According to r2SCAN, an In atom (neighbours O at 2.10, 2.11, 2.15, 2.20 and 2.27 Å; nearest metal Zn at 3.03 Å; 4.53 Å from the defect) at an O vacancy (charge +1; the missing O was bonded to 2 Ga and 1 Zn; nearest metals Ga at 1.7 Å, Zn at 1.9 Å, In at 2.8 Å, Ga at 2.8 Å and In at 3.4 Å) in non-crystalline InGaZnO4 (remark: a learned potential made the glass; this form is never the stable one in HSE06) has a net s spin on the atom (in its PAW sphere) of 0.004 electrons, a net p spin on the atom (in its PAW sphere) of 0.002 electrons and a net d spin on the atom (in its PAW sphere) of 0.001 electrons.
According to rev-vdW-DF2, the reaction Ir(CH2CHCHCH2)(Cp)* → Ir(Cp)* + CH2CHCHCH2* on Ir(211) (remark: this method missed its lab check) has an activation barrier from the adsorbed reactant of 0.16 eV and an energy of the transition state relative to the gas-phase reactant of -4.30 eV.
At the PBEsol ΔSCF on HSE06 geometries level, a Si atom (bonded to 4 O at 1.61 to 1.65 Å; 2.0 Å into the amorphous SiO2 from the Si/SiO2 interface at the channel's upper face) in a stack of HfO2/nitrided SiO2/Si(001) (remark: atoms' shifts narrowly missed their lab check; one small model of the interface; the frozen core made Si's shifts 12% too large in test molecules; includes this model's interface dipole) shows a core-level Si 2p binding-energy shift (relative to the mean line inside the Si) of 3.71 eV, an initial-state part of the Si 2p shift (relative to the mean line inside the Si) of 1.77 eV and a final-state (screening) part of the Si 2p shift (relative to the mean line inside the Si) of 1.94 eV.
According to r2SCAN+rVV10, HfO2 in the tetragonal P42/nmc phase with 3.12% anion-site N substitution and compensating vacancies on 1.56% of the O sites (clamped to the polar phase's (111) plane at +2% biaxial strain, in its own lowest orientation, Hf32O61N2 cell) (remark: the tetragonal cell is distorted, and is tetragonal only on average) has a volume per cation site of 33.44 Å³ and a mean in-plane stress (positive if tensile) of 2.5 GPa.